Compound & Case & Theory & Remark & Δμ per cell on adsorption (positive for positive end outward) [e Å] & Zero-point energy correction to the adsorption energy [eV] & Entropy change upon adsorption within the harmonic approximation, T = 250 °C, p = 1 bar [J/(mol K)] \\
\hline
methyl-terminated amorphous SiO$_{2}$ with residual OH (2.8 Si-CH$_{3}$ and 1.4 OH per nm²), a model of SiOCH & tricarbonyl(1,3-cyclohexadiene)ruthenium adsorbed, slab cell with a surface area of 1.45 nm² & r2SCAN+rVV10 & one patch of a glass that a learned potential made; the slab may have a lower form & -0.31 & 0.03 & -198 \\
a-Si$_{3}$N$_{4}$ surface bearing 4.3 NH$_{2}$ groups and 4.3 NH groups per nm² & 3-hexyne adsorbed, slab cell with a surface area of 1.16 nm² & r2SCAN+rVV10 & one patch of a glass that a learned potential made; the slab has a lower form & 0.05 & 0.02 & -167 \\